Computed values

La2Si2O7 (amorphous), one H2O molecule, at one cell's lowest site, centred 2.52 Å from the nearest atom of the undisturbed glass, closest contact H to O 1.66 Å, at rest
functional: r2SCAN+rVV10
remark: a learned potential made the glass; for the intact gas, which may also react with the glass
harmonic wavenumber of the guest with the glass held still (7th highest mode): 320 cm-1
harmonic wavenumber of the guest with the glass held still (8th highest mode): 280 cm-1
harmonic wavenumber of the guest with the glass held still (9th highest mode): 170 cm-1

borosilicate glass (Si30B8O72 model, Si:B = 15:4), one NH3 molecule, at one cell's bottleneck, in a ring of 8 Si, 2 B and 10 O atoms, centred 2.02 Å from the nearest atom of the undisturbed glass, closest contact H to O 2.28 Å, at the transition state
functional: r2SCAN+rVV10
remark: the glass is a bond-switching model
harmonic wavenumber of the guest with the glass held still (7th highest mode): 440 cm-1
harmonic wavenumber of the guest with the glass held still (8th highest mode): 430 cm-1
harmonic wavenumber of the guest with the glass held still (9th highest mode): 270 cm-1
harmonic wavenumber of the guest with the glass held still (10th highest mode): 200 cm-1
harmonic wavenumber of the guest with the glass held still (11th highest mode): 150 cm-1